DFT results

| compound | symmetry | system | functional | remark | result |
|---|---|---|---|---|---|
| cubic gallium phosphide | - | Te–Si complex (Te(P)–Si(Ga)), charge +1, spin 1/2, about C3v symmetry, nucleus: Te with 3 Ga at 2.64 Å and 1 Si at 2.87 Å, part of the defect, 2.87 Å from the atom with the most spin | r²SCAN on HSE06 geometries | this charge is never the stable one; the isotropic part lacks core polarization; in a test radical the isotropic part was over 25% off the all-electron value | ¹²⁵Te isotropic hyperfine coupling constant A_iso -1183 MHz; anisotropic ¹²⁵Te hyperfine constant b (A∥ = a + 2b) -21.9 MHz |
| a-InGaZnO (In:Ga:Zn = 2:3:1) | - | O atom (bonded to 2 Ga; 1.59 Å from the defect) at interstitial H (charge +1; as a hydroxyl; nearest metals Ga at 2.5 Å, In at 2.6 Å, Zn at 2.7 Å, In at 2.8 Å and Ga at 2.8 Å) | r²SCAN | such values missed their lab check; a learned potential made the glass | C_Q (e²qQ/h) of ¹⁷O 3.81 MHz; quadrupole asymmetry parameter η 0.74 |
| a-In-Zn-O (cation ratio In:Zn = 5:1) | - | In atom (neighbours O at 2.07, 2.08, 2.35 and 2.41 Å; H at 1.81 Å; nearest metal In at 3.22 Å; 1.81 Å from the defect) at an O vacancy with one H 2.8 Å away (charge -1; as H on metal; the missing O was bonded to 2 In and 1 Zn; the metals nearest to the vacant site are In at 1.8 Å, Zn at 1.9 Å, In at 2.5 Å, Zn at 2.7 Å and In at 3.6 Å) | HSE06 on r²SCAN geometries | such values missed their lab check, which had only other elements; a learned potential made the glass; it may ionize in a larger cell; metals trap two of the electrons, and in HSE06 such forms are almost never as stable as charge +1 | C_Q(¹¹⁵In) 359 MHz; quadrupole asymmetry parameter η 0.37 |
| a-InGaZnO (In:Ga:Zn = 3:1:1) | - | In atom (bonded to 6 O; 3.79 Å from the defect) at an O vacancy with one H 2.9 Å away (charge -1; as H on metal; the missing O was bonded to 2 In, 1 Ga and 1 Zn; the metals nearest to the vacant site are In at 1.4 Å, Ga at 1.7 Å, In at 2.5 Å, Zn at 2.5 Å and In at 3.6 Å) | r²SCAN | such values missed their lab check, which had only other elements; a learned potential made the glass; metals trap two of the electrons, and in HSE06 such forms are almost never as stable as charge +1; the sign means little, as η is near 1 | C_Q(¹¹⁵In) -99 MHz; quadrupole asymmetry parameter η 0.91 |
| wurtzite aluminum nitride | P63mc, no. 186 | Os-on-Al substitution (Os(Al)), charge +3, spin 1, about C3v symmetry, nucleus: Al with 4 N at 1.84 to 2.03 Å, 3.1 Å from the atom with the most spin, mean of 3 alike | HSE06 | the isotropic part lacks core polarization | ²⁷Al principal hyperfine constant Aii (smallest in magnitude) 6.88 MHz; principal ²⁷Al hyperfine coupling of second-largest magnitude 7.21 MHz; principal ²⁷Al hyperfine coupling of largest magnitude 12.3 MHz |
| Nb4N3 | I4/mmm, no. 139 | B hopping between interstitial positions, on the way B takes a site of N and pushes that atom out | r²SCAN | not checked against measurements; a lower path may have been missed | migration energy Em within the (001) plane excluding ZPE 4.42 eV; ZPE-corrected diffusion barrier in the (001) plane 4.39 eV |
| amorphous Ga-Zn oxide (Ga:Zn = 2:1) | - | H atom (of a hydroxyl; nearest O at 0.966 and 2.51 Å; its O has Ga at 1.93 Å (which has 4 O), Ga at 2.15 Å (6 O)) at interstitial H (charge -1; as a hydroxyl; nearest metals Ga at 2.5 Å, Ga at 2.7 Å, Ga at 3.1 Å, Ga at 3.3 Å and Ga at 3.3 Å) | LAK on r²SCAN geometries | such values missed their lab check, which had only other elements; a learned potential made the glass; metals trap two of the electrons; includes a lasting rearrangement of the glass | ²H NMR quadrupolar coupling parameter C_Q 0.304 MHz; quadrupole asymmetry parameter η 0.05 |
| amorphous In-Ga-Zn oxide (In:Ga:Zn = 1:2:1) | - | O atom (bonded to 1 Ga and 2 Zn; 2.68 Å from the defect) at an O vacancy (charge 0; the missing O was bonded to 1 In and 2 Ga; nearest metals Ga at 1.6 Å, Ga at 1.6 Å, In at 2.9 Å, Ga at 3.1 Å and Zn at 3.1 Å) | r²SCAN | such values missed their lab check; a learned potential made the glass | C_Q (e²qQ/h) of ¹⁷O 5.56 MHz; quadrupole asymmetry parameter η 0.23 |
| ZnInGaO4 | R3m | Ag on Zn's site, ordered model, charge +1 | HSE06 | its small supercell probably lowers the symmetry | on-site force constant of Ag along the softest direction 11.9 eV/Å²; middle eigenvalue of the on-site force-constant matrix of Ag 13.0 eV/Å²; Ag self-force constant along the stiffest principal axis 29.5 eV/Å² |
| Al3Sc | Pm-3m | interstitial C next to a vacancy of Sc | RPBE + defect scattering theory | not checked against measurements; probably only metastable against splitting into two defects | residual resistivity per atomic percent in the dilute limit 21.6 μΩ cm per at.% |
| H at an interstitial site in amorphous In-W-Zn oxide (In:W:Zn = 3:1:2 at. ratio) | - | 155-atom sample no. 2 | HSE06 + transition-state theory with r²SCAN prefactors | a learned potential made the glass; the activation energy is too high, to judge by measurements on In-Ga-Zn oxides | Arrhenius activation energy of the defect diffusivity (q = +1, 100–400 °C) 1.00 eV; log10 of the diffusion pre-exponential factor D0 in cm²/s, charge state +1, 100 to 400 °C -2.0 |
| surface step Zn(C2H5)2* → Zn(C2H5)* + C2H5* on Mo (110) precovered by 2.3 (Cp) per nm² | - | 1.75 nm² cell | harmonic transition-state theory on r²SCAN+rVV10//rev-vdW-DF2 | the same calculation in rev-vdW-DF2 missed its lab check on clean surfaces' barriers; no saddle was found on the path; may be too fast, as any rise to the separated fragments isn't counted | log10 of the forward rate coefficient in s⁻¹ at 200 °C 13.0; log10 of the forward rate coefficient in s⁻¹ at 300 °C 13.1; log10 of the forward rate coefficient in s⁻¹ at 400 °C 13.1; log10(sr) at 300 °C, with sr the reactive sticking coefficient without blocking by the layer 0.0 |